Computed values

## (10-10) wurtzite ZnSe surface, t_film = 3.5 Å
DFT-LDA results
remark: doubtful: it includes the strain energy of another functional's geometry
specific surface energy: 0.50 J m⁻²
expt.: ZnSe (F-43m): surface energy 0.6 J/m² ((110) face, fracture energy, fracture experiments)

## NiAgAl2 in R3m, (11-20) surface, 5.7 Å film
r2SCAN meta-GGA results
remark: doubtful: it includes the strain energy of another functional's geometry
specific surface energy: 1.25 J m⁻²

## PtNiCu6 in P4/mmm, No. 123, Ga replacing Ni (Ga_Ni), 1 out of 4
DFT (PBE) results
electronic DOS in a window of about ±0.4 eV centered on the Fermi energy: 0.397 states/eV per atom

## Na2GeO3 in Cmc2_1, No. 36, B replacing Ge (B_Ge), 1 out of 6
DFT (PBEsol) results
cell length a: 10.70 Å
b: 6.236 Å
unit cell dimension c: 4.873 Å
mean dopant-site bond length (CN = 4): 1.486 Å
change in average atomic volume: -2.846 %

## (010) Sc2Pt3Si2 surface in Pbam, No. 55, t_film = 8.7 Å
DFT (PBE) results
work function Φ: 3.42 eV

## CoCu2 in P-3m1, (0001) surface, 12.7 Å film
revPBE results
specific surface energy: 1.62 J m⁻²

## KNa3I4 in Pm-3m, No. 221, Te replacing I (Te_I) (next to 6 Na), 1 out of 16
HSE06+D3(BJ) results
remark: doubtful: differences from other cells or methods may come from unequal k-meshes, smearings or other settings
computed widest band gap in the vicinity of the Fermi level: 2.674 eV
computed energy of the lowest unoccupied state relative to the highest occupied state: 1.122 eV

## (110) RuRhAl2 surface in P4/mmm, No. 123, t_film = 8.4 Å
BLYP results
work function Φ: 4.33 eV